First-principles data

| compound | space group | case | method | remark | result |
|---|---|---|---|---|---|
| Mg4ZrTiO8 | No. 12 | - | DFT-PBE | - | average volume per atom 11.7 Å^3/atom |
| ScZnInO4 | No. 160 | - | DFT-PBEsol | - | formation energy per atom -2.26 eV per atom |
| GdRuSn4 | No. 140 | - | PBE+U | - | average volume per atom 24.6 Å^3/atom |
| Cd4PTe2Br | No. 25 | +0.8% uniaxial strain along [100] | HSE03 | - | computed band gap E_g 0.87 eV |
| InSc4N5 | No. 87 | - | DFT-PBEsol | - | computed lowest direct band-gap energy E_dir 1.454 eV |
| Li2TaNbO6 | No. 148 | -3.6% uniaxial strain along [0001], other dimensions held | DFT (LDA) | - | conduction-band effective mass 0.61 mₑ |
| Ga5InP6 | No. 156 | - | PET-MAD-S 1.6 (machine-learned potential) | without LO-TO splitting | highest-frequency Γ mode without LO–TO splitting 390 1/cm |
| Ni2MgSn | No. 225 | - | DFT-PBE | - | formation energy per atom -0.28 eV per atom |
| HgPb3STe3 | No. 25 | - | DFT-PBEsol | - | formation energy per atom -0.29 eV per atom |
| β-Ga2O3 | No. 12 | +2% uniaxial strain along [010], other dimensions held | DFT-PBE | - | average nearest-neighbor distance 1.898 angstrom; minimum first-shell distance around O 1.864 angstrom; distance from oxygen to the furthest atom in its first coordination sphere 2.142 angstrom |
| CuInC2O6 | No. 148 | at 4.5 GPa | PET-OMat-S (machine-learned potential) | - | average volume per atom 10.3 Å^3/atom |
| In2Al3Sb5 | No. 160 | - | PW91 | - | conduction-band effective mass 0.03 mₑ |
| PbGeCSi | No. 6 | - | DFT-PBEsol | - | lattice parameter along the a axis 6.736 angstrom; length of lattice vector b 3.171 angstrom; unit-cell edge length c 8.160 angstrom; ρ 6.241 g/cm^3; average nearest-neighbor distance 2.087 angstrom; β angle of the conventional unit cell 102.4 deg |
| 2H-SiGe | - | - | PET-OMat-S (machine-learned potential) | - | total-energy difference E − E_I-4m2 12.48 meV atom⁻¹ |
| TiSi2NbC4 | P3m1 | - | DFT-PBEsol | - | computed band gap E_g 0.00 eV |
| K4SiCO6 | No. 5 | at 8 GPa | DFT-PBE | - | average volume per atom 14.7 Å^3/atom |
| CsKBr2 | P-3m1 | +1.5% biaxial strain in the (0001) plane | DFT-PBE | - | min. optical phonon freq. at Γ (imag. as negative) 44.95 1/cm; average high-frequency dielectric constant 2.504 |
| InGaAl2Se6 | No. 146 | - | DFT-PBEsol | - | formation energy per atom -0.61 eV per atom |
| AsSb3Se3Te3 | No. 8 | - | PBE+D3(BJ) | - | average volume per atom 27.6 Å^3/atom |
| TaCuBr2F | Pmmm | - | rSCAN | doubtful: a missing or small moment may come from starting with too little spin, or none | electronic DOS in a window of about ±0.2 eV centered on the Fermi energy 0.519 states/eV per atom |
| SiGe7 | No. 25 | - | DFT (LDA) | - | average volume per atom 21.9 Å^3/atom |
| Co3NiSiGe | No. 156 | - | SevenNet-0 (machine-learned potential) | - | formation energy per atom -0.34 eV per atom |
| Fe2PtCo | Pmm2 | - | DFT-PBEsol | - | magnetic moment 1.82 μ_B/atom |
| HfRuTi2O8 | No. 3 | - | DFT-PBEsol | - | magnetic moment 0.17 μ_B/atom |